compound	case	functional	result
antipolar orthorhombic (Pbca) ZrO2 with Sc on 6.25% of the cation sites and Ta on 6.25% of the cation sites	stress-free, one quasi-random Zr28Sc2Ta2O64 cell	r2SCAN+rVV10	cell volume per cation 33.35 Å3
GaN (wurtzite), Y content 4.17% of cation sites	cell relaxed to zero stress, single Ga₄₆Y₂N₄₈ SQS, all units switched together via the layered hexagonal phase	r2SCAN+rVV10	transition-state volume per cation 22.62 Å3; ratio of lattice constants c/a at the transition state 1.412; calculated band gap E_g (at the transition state) 1.83 eV